First-principles data

CaPtAs2O8 in C2/m by optB86b-vdW => calculated lowest direct bandgap 1.612 eV
trigonal BaLa2Se3 in P-3m1 by r²SCAN+SOC => density of states N(E) averaged over approximately EF ± 0.2 eV 0.453 states/eV per atom
tetragonal Fe5Ni in P4/mmm by rev-vdW-DF2 (remark: not the ground state) => density of states N(E) averaged over approximately EF ± 0.2 eV 0.902 states/eV per atom, spin polarisation near the Fermi level -23.24 %, largest on-site spin moment 2.437 μ_B
monoclinic ScAlN2 in C2/m, +2% uniaxial strain along [100] by HSE => calculated lowest direct bandgap 2.721 eV
rhombohedral KZn2BO3Cl2 in R32, +1.5% biaxial strain in the (0001) plane, other dimensions held by r²SCAN (remark: without LO-TO splitting) => highest-frequency Γ mode without LO–TO splitting 1240 cm⁻¹
orthorhombic BaSrAg4Ge2Si2 in Amm2, +4.5% biaxial strain in the (001) plane, other dimensions held by HSE => density of states N(E) averaged over approximately EF ± 0.2 eV 0.314 states/eV per atom, elastic strain energy 34.48 meV atom⁻¹, average of the two in-plane principal stresses (tension taken as positive) 5.043 GPa
hexagonal YZnGa in P63mc, at 4 GPa by PET-OMat-S (machine-learned potential) => lowest ω_opt(Γ) (< 0 if imaginary) 120.5 cm⁻¹
chalcopyrite ZnGeAs2, -2% uniaxial strain along [100] by DD-r²SCANH => calculated lowest direct bandgap 0.916 eV [lab value: unstrained ZnGeAs2 (chalcopyrite, I-42d): band gap = 1.16 eV]
MnCoTe in F-43m, -1.5% uniaxial strain along [111] by PBEsol+DMFT => largest persistent d-electron local moment in the paramagnet 3.688 μ_B, maximum equal-time d-shell moment 3.807 μ_B
monoclinic Mg2BN2Cl in C2/c, on the lattice of Mg2BN2Br by HSE => lowest ω_opt(Γ) (< 0 if imaginary) 67.00 cm⁻¹
monoclinic Sr2CN2BrI in Cm by r²SCAN => harmonic mean of the directional hole effective masses 1.304 m_e
cubic CdSe in Fm-3m, +2.4% biaxial strain in the (110) plane by HSE (remark: without LO-TO splitting) => highest-frequency Γ mode without LO–TO splitting 81 cm⁻¹ [lab value: unstrained CdSe (wurtzite, P63mc): zone-centre TO phonon = 166 cm⁻¹ (A1 (E parallel to c))]
monoclinic InAlBSb3 in Cm by MS-B86bl => density of states N(E) averaged over approximately EF ± 0.2 eV 0.024 states/eV per atom
wurtz-kesterite Cu2ZnSiS4, +2.4% biaxial strain in the (100) plane by r²SCAN => elastic strain energy 8.582 meV atom⁻¹, average of the two in-plane principal stresses (tension taken as positive) 3.124 GPa
monoclinic GaAlS2Se in Cm, +2.4% uniaxial strain along [010], other dimensions held by PET-OMAD-S (machine-learned potential) => elastic strain energy 3.843 meV atom⁻¹, axial stress under uniaxial loading (tensile positive) 2.216 GPa
cubic MgZnAg2 in Fm-3m by GGA-PBEsol => density of states N(E) averaged over approximately EF ± 0.2 eV 0.256 states/eV per atom, average vF 13.47 10⁵ m/s, free-carrier plasma energy averaged over all directions 8.805 eV, product of resistivity and electron mean free path, averaged over directions 8.707 10⁻¹⁶ Ω m²
orthorhombic Sc2Se2Te in Immm by HSE => conduction-band effective mass 0.52 m_e
rhombohedral Sn3GeSi in R3m by MS-B86bl => average volume per atom 29.8 Å³/atom
rhombohedral Zn4SeTe3 in R3m by PET-OMAD-S (machine-learned potential) => elastic tensor component C44 20.57 GPa, polycrystalline Poisson's ratio ν (Hill average) 0.298, polycrystalline longitudinal sound velocity 3.831 km/s, polycrystalline transverse sound velocity 2.055 km/s, Debye characteristic temperature from elastic data 228.9 K
hexagonal NaGeSb in P63mc, +1% biaxial strain in the (0001) plane by GGA-PBEsol => calculated bandgap 0.00 eV
cubic Fr2TlInCl6 in Fm-3m by PBEsol+D3(BJ)-ATM+SOC (remark: without LO-TO splitting) => highest-frequency Γ mode without LO–TO splitting 283 cm⁻¹
SrCaF4 in I41/amd by GGA-PBEsol => average volume per atom 14.6 Å³/atom
orthorhombic K3H2F in Immm, at 1.5 GPa by HSE => calculated lowest direct bandgap 5.245 eV
monoclinic BaHBrCl in Pm, +0.5% biaxial strain in the (001) plane by sX-LDA => calculated lowest direct bandgap 5.694 eV
AlSb in P63/mmc, -2% biaxial strain in the (0001) plane by MACE-MPA-0 (machine-learned potential) => elastic strain energy 3.069 meV atom⁻¹, average of the two in-plane principal stresses (tension taken as positive) -1.055 GPa
ilmenite-type LiNbO3 in R-3 by DD-RSH-CAM => calculated lowest direct bandgap 6.915 eV [lab value: LiNbO3 (R3c): smallest direct gap = 3.8 eV (single crystal, optical absorption)]
rhombohedral NaSbSe2 in R-3m, +1.5% biaxial strain in the (11-20) plane by r²SCAN (remark: without LO-TO splitting) => highest-frequency Γ mode without LO–TO splitting 190 cm⁻¹
trigonal CdHgZn2Se4 in P3m1, +4.5% shear strain between [11-20] and [1-100] by r²SCAN (remark: without LO-TO splitting) => highest-frequency Γ mode without LO–TO splitting 226 cm⁻¹
rhombohedral TiTa4 in R-3m by PBEsol+DMFT => largest persistent d-electron local moment in the paramagnet 0.225 μ_B, maximum equal-time d-shell moment 1.618 μ_B, mass enhancement m*/m 1.058
tetragonal TaVPd2 in P4mm by r²SCAN+SOC => density of states N(E) averaged over approximately EF ± 0.2 eV 0.814 states/eV per atom, average vF 2.958 10⁵ m/s
tetragonal MgSm2Y in P4mm by HSE => density of states N(E) averaged over approximately EF ± 0.2 eV 0.682 states/eV per atom, spin polarisation near the Fermi level 9.93 %, polycrystalline shear modulus in the Voigt-Reuss-Hill approximation 15.24 GPa, modulus of elasticity (Hill average) 36.29 GPa, elastic tensor component C11 33.30 GPa, elastic tensor component C12 10.95 GPa
orthorhombic GaAlN2 in Pmmn by TASK => calculated bandgap 3.63 eV